When the (310) surface plane of magnesium zinc oxide Mg3ZnO4 (No. 221) (terminated by Mg2O2 over MgZnO2, from the bulk band edges) is calculated with HSE06, the electron affinity is 1.06 eV.
When the (210) surface of cubic BaZrO3 (Pm-3m) (ending in BaO over ZrO2, from the bulk band edges) is calculated with HSE06, the electron affinity is 0.48 eV.
We ran HSE06 on the (110) surface plane of barium cobalt vanadium oxide BaCo2V2O8 (No. 142) (terminated by half a plane of Ba2Co2 over 2 O, from the bulk band edges) and found that its electron affinity is 2.14 eV.
We ran r²SCAN on the (110) surface plane of sodium sulfide NaS2 (No. 122) (terminated by S over 2 S, from the bulk band edges) and found that its electron affinity is 3.74 eV.
When the (10-11) surface plane of calcium beryllium arsenide CaBe2As2 (No. 164) (terminated by Be over As, from the bulk band edges) is calculated with r²SCAN, the electron affinity is 2.76 eV.
We ran r²SCAN on the (001) surface of Ba2CrO5 (C2/m) (ending in O over CrO, from the bulk band edges) and found that its electron affinity is 4.14 eV.
When CaAgGe2O6 (110) (No. 15) (terminated by O over Ca, from the bulk band edges) is calculated with HSE06, the electron affinity is 5.13 eV.
When Ni(BF4)F (100) (No. 15) (terminated by F over NiBF3, from the bulk band edges) is calculated with r²SCAN+U, the electron affinity is 3.91 eV.